Computed values

According to r²SCAN+D4, LaOI (P4/nmm) has a crystal density of 5.83 g cm⁻³ and an energy relative to competing phases of -180 meV atom⁻¹.
At the DFT (r2SCAN) level, CuSbF6 (R-3) shows a crystal density of 4.17 g cm⁻³, an energy relative to competing phases of 58 meV atom⁻¹, a cohesive energy of 3.64 eV atom⁻¹ and a density of states at the Fermi energy of 0.17 per eV per atom.
According to DFT (r2SCAN), BaMg$_3$SnBiF (P4/nmm) has a crystal density of 5.00 g cm⁻³, an energy relative to competing phases of 4 meV atom⁻¹ and a cohesive energy of 3.25 eV atom⁻¹.
At the DFT (r2SCAN) level, ZnAl (P4/mmm) shows a crystal density of 5.05 g cm⁻³, an energy relative to competing phases of 25 meV atom⁻¹, a cohesive energy of 2.51 eV atom⁻¹ and a density of states at the Fermi energy of 0.31 per eV per atom.
According to DFT-PBE, Cu$_2$La$_4$S$_3$ (P$\bar{3}$m1) has a crystal density of 5.94 g cm⁻³, an energy relative to competing phases of 29 meV atom⁻¹, a cohesive energy of 5.18 eV atom⁻¹ and a density of states at the Fermi energy of 0.63 per eV per atom.
According to r²SCAN+rVV10, orthorhombic antiperovskite Ca$_3$PN has a crystal density of 2.66 g cm⁻³, an energy relative to competing phases of -118 meV atom⁻¹ and a cohesive energy of 4.28 eV atom⁻¹.
At the DFT (r2SCAN) level, hexagonal Dy3RuPt2Sn3 (No. 189) shows a crystal density of 11.59 g cm⁻³, an energy relative to competing phases of -34 meV atom⁻¹ and a density of states at the Fermi energy of 0.54 per eV per atom.
At the r²SCAN+U level, MnPbO$_3$ (P4mm) shows a crystal density of 8.51 g cm⁻³, an energy relative to competing phases of 139 meV atom⁻¹ and a density of states at the Fermi energy of 0.10 per eV per atom.
At the DFT (r2SCAN) level, Li$_3$CsO$_2$ (P$\bar{3}$m1) shows a crystal density of 4.18 g cm⁻³, an energy relative to competing phases of 175 meV atom⁻¹ and a cohesive energy of 3.44 eV atom⁻¹.
At the r²SCAN+D4 level, Ag2ZnCl4 (Fddd) shows a crystal density of 4.18 g cm⁻³ and an energy relative to competing phases of 27 meV atom⁻¹.
At the DFT (r2SCAN) level, MgZn2N2 (Pmna) shows a crystal density of 5.18 g cm⁻³ and a cohesive energy of 3.13 eV atom⁻¹.
According to DFT (r2SCAN), Al$_6$Ca$_2$O$_{11}$ (P4$_2$/mnm) has a crystal density of 3.92 g cm⁻³, an energy relative to competing phases of 27 meV atom⁻¹ and a cohesive energy of 6.29 eV atom⁻¹.
At the DFT (r2SCAN) level, BeB$_2$O$_4$ (I$\bar{4}$2d) shows a crystal density of 3.42 g cm⁻³ and a cohesive energy of 6.52 eV atom⁻¹.
According to DFT-PBEsol, Sn$_3$Rh$_3$ZrTh$_2$ (Amm2) has a crystal density of 10.78 g cm⁻³ and a density of states at the Fermi energy of 0.29 per eV per atom.
At the r²SCAN+rVV10 level, Ru$_8$Th$_3$Y$_5$ (Pm$\bar{3}$m) shows a crystal density of 9.98 g cm⁻³, an energy relative to competing phases of -18 meV atom⁻¹, a cohesive energy of 6.31 eV atom⁻¹ and a density of states at the Fermi energy of 0.44 per eV per atom.
In experiments on GaLaO3 (perovskite, Pnma), the density is 7.208 g/cm³ (from unit-cell volume). According to DFT (r2SCAN), rhombohedral GaLaO$_3$ has a crystal density of 7.23 g cm⁻³, an energy relative to competing phases of -15 meV atom⁻¹ and a cohesive energy of 6.02 eV atom⁻¹.
According to DFT (r2SCAN), Zn$_2$BaSi$_2$O$_7$ (Cmcm) has a crystal density of 4.31 g cm⁻³, an energy relative to competing phases of -3 meV atom⁻¹ and a cohesive energy of 5.53 eV atom⁻¹.
At the DFT (r2SCAN) level, Li2EuSiS4 (I-42m) shows a crystal density of 3.34 g cm⁻³, an energy relative to competing phases of -24 meV atom⁻¹ and a cohesive energy of 4.28 eV atom⁻¹.
At the DFT-PBE level, Th$_2$LaSbO$_4$ (P4/mmm) shows a crystal density of 8.58 g cm⁻³, an energy relative to competing phases of 86 meV atom⁻¹ and a cohesive energy of 7.14 eV atom⁻¹.
At the r²SCAN+rVV10 level, ThPSe (P4/nmm) shows a crystal density of 8.17 g cm⁻³, an energy relative to competing phases of 16 meV atom⁻¹, a cohesive energy of 5.85 eV atom⁻¹ and a density of states at the Fermi energy of 0.20 per eV per atom.
In experiments on LiCl (Fm-3m), the density is 2.07 g/cm³ (theoretical density). According to DFT (r2SCAN), LiCl (P6$_3$mc) has a crystal density of 1.72 g cm⁻³ and an energy relative to competing phases of -2022 meV atom⁻¹.
According to r²SCAN+rVV10, Na3NbI2F6 (P-3) has a crystal density of 3.54 g cm⁻³, an energy relative to competing phases of 21 meV atom⁻¹ and a cohesive energy of 4.25 eV atom⁻¹.
At the DFT (r2SCAN) level, V$_2$Na$_4$O$_7$ (P2$_1$2$_1$2$_1$) shows a crystal density of 2.70 g cm⁻³, an energy relative to competing phases of -10 meV atom⁻¹ and a cohesive energy of 4.99 eV atom⁻¹.
According to DFT (r2SCAN), CuRhTe2 (P-3m1) has a crystal density of 8.58 g cm⁻³, an energy relative to competing phases of 109 meV atom⁻¹, a cohesive energy of 3.71 eV atom⁻¹ and a density of states at the Fermi energy of 0.34 per eV per atom.